Computed values

harmonic transition-state theory on RPBE//rev-vdW-DF2 predicts that the dissociation of adsorbed CHICO into adsorbed CICO and H on Ru(0001) (remark: probably too high; only an estimate, as no saddle converged; further bonds break past the saddle) has a log10 of the forward rate constant in s⁻¹ at 200 °C of -13.9, a log10 of the forward rate constant in s⁻¹ at 300 °C of -8.9, a log10 of the forward rate constant in s⁻¹ at 400 °C of -5.3 and a log10 of the fraction of gas-phase collisions with the surface that lead to reaction at 300 °C of -11.8.
harmonic transition-state theory on r2SCAN+rVV10//rev-vdW-DF2 predicts that scission of surface-bound Al(CH3)F into surface-bound AlF and CH3 on Mo(321) (remark: the same calculation in rev-vdW-DF2 missed its lab check on barriers) has a log10 of the forward rate constant in s⁻¹ at 200 °C of 12.2, a log10 of the forward rate constant in s⁻¹ at 300 °C of 12.3, a log10 of the forward rate constant in s⁻¹ at 400 °C of 12.3 and a 300 °C reverse rate constant per site at unit coverages, log10(k/s⁻¹) of 6.6.